Computed values

With r2SCAN+rVV10, we obtain for a top In atom (originally bonded to 6 F) carrying 1 Cl (the surface has 1 F fewer) on InF3(01-12) (1.17 nm² cell) a Bader charge q of the indium atom of 2.16 e, an outward shift of the In atom of 0.06 Å, a shortest bond length between the In atom and the surface of 2.07 Å and a number of surface bonds retained by the In atom of 5.

Calculations on a top In atom (originally bonded to 5 O) carrying 3 Cl and 2 NMe3 (the surface has 3 H on its O atoms) on In2O3 (bixbyite), (111) surface, no adsorbates (A = 1.78 nm² per surface cell) with r2SCAN+rVV10 (remark: a state may be metastable) yield a Bader charge q of the indium atom of 1.75 e, a summed ligand Bader charge of -1.71 e, an outward shift of the In atom of 3.05 Å, a shortest bond length between the In atom and the surface of 2.13 Å and a number of surface bonds retained by the In atom of 1.